First-principles data

- Cd2NF [R-3m], (11-20) surface, 6.9 Å slab: DFT-PBEsol (remark: doubtful) density of states within about 0.2 eV of the Fermi energy 0.189 states/eV per atom